With r2SCAN, we obtain for the (001) face of HfTeO5 (No. 15) (terminated by half a layer of Te, with O beneath) an outward displacement of the outermost Te atoms relative to the slab centre of 0.03 Å.
Calculations on the (101) face of Au2Sr (No. 74) (terminated by 2 Au, with Sr beneath) with r2SCAN yield an outward displacement of the outermost Au atoms relative to the slab centre of -0.06 Å.
Calculations on the (11-20) face of AlZnAsS (No. 160) (AlZnAsS-terminated, with AlZnAsS beneath) with r2SCAN yield an outward displacement of the outermost Zn atoms relative to the slab centre of -0.53 Å, an outward displacement of the outermost Al atoms relative to the slab centre of -0.43 Å, an outward displacement of the outermost As atoms relative to the slab centre of 0.34 Å and an outward displacement of the outermost S atoms relative to the slab centre of -0.08 Å.
With r2SCAN+U, we obtain for the (110) surface of CaMoSiO5 (C2/c) (ending in O over CaSiO) an outward displacement of the outermost O atoms relative to the slab centre of -0.37 Å.